{"formula": "α-quartz GeO2", "sg": "P3121", "case": "F on O's site next to a vacancy of Ge, charge -3, atom: O with 2 Ge at 1.75 to 1.90 Å, part of the defect", "xc": "HSE06 ΔSCF on r2SCAN geometries", "remark": "such values missed their lab check; an unsure alignment", "core-level O 1s binding-energy shift (relative to the perfect crystal) [eV]": -2.93}
{"formula": "reaction Ni(dmap)2* → Ni(CH3N(CH3)CH2C(CH3)O)(dmap)* + H* on Ni/Si-terminated NiSi(111)", "case": "dmap: 1-dimethylamino-2-propoxide", "xc": "harmonic transition-state theory on RPBE//rev-vdW-DF2", "log10 of the forward rate constant in s⁻¹ (200 °C)": -7.5, "log10 of the forward rate constant in s⁻¹ (300 °C)": -4.0, "log10 of the forward rate constant in s⁻¹ (400 °C)": -1.5, "log10 of the backward rate constant in s⁻¹ (300 °C, per site at unit coverages)": 6.1, "log10 of the reaction probability per collision from the gas (300 °C)": 0.0}
{"formula": "Ni at the Σ7 (111) twist grain boundary in fcc Cu", "case": "substituting for Cu, 2.58 solute atoms per nm²", "xc": "r2SCAN + Landauer transport", "remark": "this method missed its lab check on pure metals' clean boundaries; the solute hardly binds there; the solute's site lies off the boundary plane; the solute changed the boundary's structure; may not be converged", "specific resistance added to the clean boundary's [fΩ m²]": 0.053, "specific resistance [fΩ m²]": 0.157, "mean electron reflection probability [%]": 14.9, "Landauer conductance per area [×10¹⁵ S/m²]": 0.9495}
{"formula": "pristine Ag(111)", "case": "ordered monolayer of the carboxylic acid C13H10O2 (R-COOH → RCOO* + ½ H2, R = biphenyl-4-yl), 4.63 molecules per nm², 2 per cell", "xc": "BEEF-vdW on rev-vdW-DF2 geometries", "remark": "this kind of calculation missed its lab check; such changes were mostly too negative", "change in work function on coating [eV]": -0.65}
{"formula": "amorphous hydrogenated silicon carbide (a-SiC:H) containing 42 at.% hydrogen (Si40C44H60 model)", "case": "reaction Si-C + HCl → Si-Cl + H-C of one molecule with one Si-C bond, at one 1.9 Å bond picked for a low transition state, with the attacked Si bonded to 4 C, and the leaving C to 4 Si at angles of 84°, 104° and 136° to the bond", "xc": "PBE0-D3(BJ) on r2SCAN+rVV10 geometries", "remark": "the same calculation in r2SCAN+rVV10 missed its lab check on reaction energies; the glass is a bond-switching model", "reaction energy (from the free gas and the empty glass, negative if favourable) [eV]": -0.11}
{"formula": "wurtzite BeO", "sg": "P63mc", "case": "F interstitial migration, path: the lowest for long-range travel, charge +1", "xc": "r2SCAN", "remark": "a rival form or path lies close; not checked against measurements", "lowest principal value of the saddle's elastic dipole less the ground state's orientation average (positive if it expands the crystal) [eV]": -9.4, "middle principal value of the saddle's elastic dipole less the ground state's orientation average (positive if it expands the crystal) [eV]": 1.5, "highest principal value of the saddle's elastic dipole less the ground state's orientation average (positive if it expands the crystal) [eV]": 6.3}
{"formula": "amorphous ternary oxide containing indium and zinc in a mole ratio of 1 to 2", "case": "In atom (with a share of the trapped electrons; neighbours O at 2.16, 2.18, 2.27 and 2.38 Å; nearest metal Zn at 2.67 Å; 1.72 Å from the defect) at an O vacancy with one H 2.6 Å away (charge -1; as H on metal; the missing O was bonded to 2 In and 1 Zn; the metals nearest to the vacant site are Zn at 1.7 Å, In at 1.7 Å, In at 1.9 Å, In at 3.2 Å and Zn at 3.7 Å)", "xc": "r2SCAN", "remark": "a learned potential made the glass; metals trap two of the electrons, and in HSE06 such forms are almost never as stable as charge +1", "gain of s electrons in the atom's sphere (relative to the same atom without the defect)": 0.10}
{"formula": "amorphous ternary oxide containing indium and gallium in a mole ratio of 1 to 5", "case": "O atom (bonded to 1 In and 3 Ga; 3.75 Å from the defect) at an O vacancy holding one H (charge +1; as H on metal; the missing O was bonded to 1 In and 2 Ga; nearest metals Ga at 2.0 Å, In at 2.1 Å, Ga at 3.0 Å, Ga at 3.1 Å and Ga at 3.6 Å)", "xc": "HSE06 on r2SCAN geometries", "remark": "such values missed their lab check; a learned potential made the glass", "quadrupole coupling C_Q of ¹⁷O [MHz]": -2.51}
{"formula": "beta-Si3N4", "case": "Ce_Si", "xc": "DD-RSH-CAM", "remark": "this charge state isn't settled", "distance from the Ce atom to its nearest neighbour, N (charge -2) [Å]": 2.26, "displacement of the Ce atom from the lattice site (charge -2) [Å]": 2.26}
{"formula": "an extra Ag atom in silicon-rich hydrogenated amorphous silicon nitride (SiN:H) with 13% H", "case": "charge +1, mean over cells", "xc": "r2SCAN", "remark": "the glass is a bond-switching model", "net spin moment (at the start of migration) [μB]": 0.0, "distance from Ag to its nearest atom (at the start of migration) [Å]": 1.90, "strain energy of the glass (at the start of migration) [eV]": 0.32}
{"formula": "monoclinic HfO2", "sg": "P21/c", "case": "C_O–Zr_Hf, charge +1, spin 1/2, on the O site with 3 Hf at a mean 2.08 Å, about C1 symmetry, nucleus: Hf with 7 O at 2.04 to 2.24 Å, 3.14 Å from the atom with the most spin", "xc": "PBEsol on HSE06 geometries", "remark": "the isotropic part lacks core polarization", "isotropic ¹⁷⁷Hf hyperfine coupling a [MHz]": 30.9, "axial ¹⁷⁷Hf hyperfine coupling b (A∥ = a + 2b) [MHz]": 2.16}
{"formula": "amorphous ternary oxide containing indium and gallium in a mole ratio of 2 to 1", "case": "In atom (bonded to 6 O; 3.86 Å from the defect) at interstitial H (charge -1; as a hydroxyl; nearest metals In at 2.5 Å, In at 2.6 Å, In at 2.7 Å, Ga at 2.8 Å and Ga at 3.1 Å)", "xc": "r2SCAN", "remark": "not checked against measurements; a learned potential made the glass; metals trap two of the electrons, and in HSE06 such forms are almost never as stable as charge +1; includes a lasting rearrangement of the glass; without the cell's charged background, about 0.2 eV higher per unit of positive charge; with the core hole its sign may differ", "initial-state In 1s binding-energy shift (relative to its element's mean in the defect-free film) [eV]": 0.28, "initial-state In 1s binding-energy shift (relative to the same atom without the defect) [eV]": 0.10}
{"formula": "non-crystalline SiO2 with 4.1 F atoms per square nanometre", "case": "ligand transfer F* + Si(CH3)3(NMe2) → NMe2* + SiF(CH3)3, which hands NMe2 to a top Si atom (originally bonded to 3 O and 1 F), 1.45 nm² cell", "xc": "r2SCAN+rVV10", "remark": "one patch of a glass that a learned potential made; the surface is metastable, as it has a lower form", "N-Si distance at the transition state (a bond that the reaction forms) [Å]": 1.82, "Si-F distance at the transition state (a bond that the reaction forms) [Å]": 1.92, "Si-N distance at the transition state (a bond that the reaction breaks) [Å]": 2.08, "F-Si distance at the transition state (a bond that the reaction breaks) [Å]": 1.88, "lower bound on the transition state's imaginary frequency [cm-1]": 126}
{"formula": "SiHCl3 on the Si-terminated (111) facet of TiSi2 (C54 structure) after preadsorption of 8.8 CH3 per nm²", "case": "1.36 nm² cell", "xc": "r2SCAN+rVV10//rev-vdW-DF2", "remark": "the same calculation in rev-vdW-DF2 missed its lab check on clean surfaces; the surface itself rearranges; may include a further rebuilding of the surface", "adsorption energy (negative if bound) [eV]": -0.40}
{"formula": "GeTe", "sg": "R3m", "case": "polar rhombohedral structure, in compression along [0001], other stresses relaxed", "xc": "r2SCAN", "remark": "past the first instability in r2SCAN", "strain energy (at 8% compressive strain) [meV/atom]": 19.1, "strain energy (at 10% compressive strain) [meV/atom]": 32.0, "strain energy (at 12% compressive strain) [meV/atom]": 48.7, "strain energy (at 14% compressive strain) [meV/atom]": 67.8, "strain energy (at 16% compressive strain) [meV/atom]": 89.0, "strain energy (at 18% compressive strain) [meV/atom]": 112.7}
{"formula": "Al(CH3)3* → Al(CH3)2* + CH3* on Mo(110) precovered with 8.0 Cl atoms/nm²", "case": "1.12 nm² cell", "xc": "harmonic transition-state theory on rev-vdW-DF2", "remark": "this method missed its lab check on clean surfaces' barriers; the saddle has no imaginary mode on a rigid slab; the layer rearranges into a higher form than its reference, and a lower one may exist; may be too fast, as any rise to the separated fragments isn't counted", "log10 of the forward rate constant in s⁻¹ (200 °C)": -0.5, "log10 of the forward rate constant in s⁻¹ (300 °C)": 1.1, "log10 of the forward rate constant in s⁻¹ (400 °C)": 2.2, "log10 of the reaction probability per collision from the gas (300 °C, if the layer doesn't block it)": -11.3}